Task: estimate the r²SCAN+rVV10 result for C5H8AgBrN2 (space group C2/c, #15).
Answer: electrons per atom (filled shells, Ag 4d) 9.9, band centre from the valence band top (filled shells, Ag 4d) -2.09 eV, electrons per atom (filled shells, C 2p) 2.9, band centre from the valence band top (filled shells, C 2p) -5.31 eV, electrons per atom (filled shells, N 2p) 3.5 and band centre from the valence band top (filled shells, N 2p) -5.17 eV

Measurements on CoPt3 (L1_2 ordered, Pm-3m) find an ordered moment of 1.64 μB (for Co, bulk, chemically ordered, polarized neutron scattering).
Q: What does r2SCAN give for CoPt3 (space group Pmm2, #25)?
A: The site moments (Co) is 2.31 μB.

Q: What does r2SCAN give for SrCu2Zn4 (space group I4/mmm, #139)?
A: The mean Bader basin volume (Sr) is 16.7 Å³, the mean Bader basin volume (Cu) is 15.3 Å³ and the mean Bader basin volume (Zn) is 16.4 Å³.

Task: estimate the r²SCAN+U shifted to the HSE06 gap result for CeZrV2O6 (space group R3, #146).
Answer: refractive index at 589 nm (across c) 2.51 and refractive index at 589 nm (along c) 1.94

Task: estimate the r2SCAN result for ScCo2RhC (space group P4/mmm, #123).
Answer: interband ε2 (0.5 eV) 36, interband ε2 (0.75 eV) 29, interband ε2 (1 eV) 26, interband ε2 (1.25 eV) 28, interband ε2 (1.5 eV) 27 and interband ε2 (2 eV) 21

Task: estimate the r2SCAN result for Ni4Sn (space group Imma, #74).
Answer: plasma frequency 3.97 eV, rms Fermi velocity 2.86 ×10⁵ m/s, resistivity times mean free path 11.2 ×10⁻¹⁶ Ω m², lowest plasma frequency 3.74 eV, highest plasma frequency 4.26 eV and resistivity times mean free path along best axis 9.19 ×10⁻¹⁶ Ω m²

Q: What does r2SCAN give for ZrPN3 (space group C2/c, #15)?
A: The distance to the next valence band is 0.13 eV.

Task: estimate the r2SCAN result for Ir2Se3 (space group R-3c).
Answer: mean Bader basin volume (Ir) 17.8 Å³ and mean Bader basin volume (Se) 19.9 Å³

Task: estimate the r²SCAN+rVV10 result for Cs2PdSeS (space group Imm2).
Answer: electron density of states mass 4.7 m_e, effective density of conduction states at 300 K 2.6e+20 per cm³, distance to the next conduction band 1.84 eV, hole mass 1.2 m_e, hole density of states mass 1.3 m_e and effective density of valence states at 300 K 3.5e+19 per cm³

Task: estimate the r²SCAN+U result for LaTi3O7 (space group P2_1/m, #11).
Answer: mean electron effective mass 4.40 electron masses

Task: estimate the r2SCAN result for La2CdPdO6 (space group P2_1/c, #14).
Answer: hole mass (along a) 2.4 m_e, hole mass (along b) 2.4 m_e and hole mass (normal to the ab plane) 4.1 m_e

Task: estimate the r²SCAN+rVV10 result for CuAuTe2 (space group C2/m, #12).
Answer: permittivity at 633 nm (ε1) -0.67 and permittivity at 633 nm (ε2) 21

Q: What does r2SCAN give for HfCuSi (space group Pnma, #62)?
A: The volume is 15 Å³ per atom.

Task: estimate the HSE06 result for RbAcSnS3 (space group P2_1/m, #11).
Answer: calculated band gap 1.7 eV

Q: What does HSE06 give for Cs2RbTlCl4 (space group P2/m, #10)?
A: The calculated band gap is 5.0 eV.

Q: What does r²SCAN+rVV10 give for Eu2IBr3 (space group P63mc)?
A: The magnetisation is 0.73 T.

Q: What does r2SCAN give for Cu2Au5Zn2 (space group C2/m, #12)?
A: The formation energy is -0.1 eV per atom.

Q: What does r2SCAN give for Hf3Ir2Zn3 (space group P-62m, #189)?
A: The bulk modulus is 139 GPa.

Q: What does r2SCAN give for YPt9Al2 (space group P4/mmm, #123)?
A: The states at the Fermi level per eV per atom of its element (Y 4d) is 0.16, the states at the Fermi level per eV per atom of its element (Pt 5d) is 0.72 and the states at the Fermi level per eV per atom of its element (Al 3p) is 0.073.

Task: estimate the r²SCAN+U result for Li4MnNb2WO12 (space group P1, #1).
Answer: electrons per atom (filled shells, Mn 3d) 4.8, band centre from the valence band top (filled shells, Mn 3d) -3.59 eV, electrons per atom (filled shells, Nb 4d) 2.5, band centre from the valence band top (filled shells, Nb 4d) -3.66 eV, electrons per atom (filled shells, W 5d) 2.9 and band centre from the valence band top (filled shells, W 5d) -4.69 eV

Task: estimate the r2SCAN result for Ba3SrRe2N6 (space group P-3m1, #164).
Answer: quadrupole coupling size (Re) 3184 MHz, highest NQR line (Re) 955 MHz, field gradient Vzz (N) 6.57 ×10²¹ V/m², field gradient's asymmetry (N) 0.54, quadrupole coupling size (N) 3.25 MHz and highest NQR line (N) 2.87 MHz

Task: estimate the r2SCAN result for Cu3Au-type VIr3 (remark: metallic, and in good metals electrons carry most of the heat).
Answer: electronic thermal conductivity by Wiedemann Franz at 300 K 67 W/(m K), bulk over shear modulus 1.49, longitudinal sound speed 5.92 km/s, transverse sound speed 3.52 km/s, mean sound speed 3.90 km/s, Debye temperature 484 K and minimum lattice thermal conductivity 1.3 W/(m K)

Task: estimate the r²SCAN+U result for NiCo2AsO6 (space group R3).
Answer: bulk over shear modulus 2.11, longitudinal sound speed 7.42 km/s, transverse sound speed 4.00 km/s, mean sound speed 4.46 km/s, Debye temperature 627 K and minimum lattice thermal conductivity 1.9 W/(m K)

Q: What does r2SCAN give for Lu(IO3)3 (space group P2_1/c, #14)?
A: The mean electron effective mass is 3.20 electron masses.